First-principles data

bare Co(0001), surface Co atom (bonded to 9 Co, and to Cl and Ta of the adsorbate; 0.1 Å above the adsorbate-free surface's top heavy atom; one of 2 alike) beside intact adsorbed TaCl5, coverage 1.19 per nm² by RPBE ΔSCF on r2SCAN+rVV10 geometries (remark: its lab check passed, but had no case like this; its calibration, in a metal, may not carry over; about the mean of a spin-split line) => core-level Co 2p3/2 binding energy (from the Fermi level, calibrated to one measured line) 778.17 eV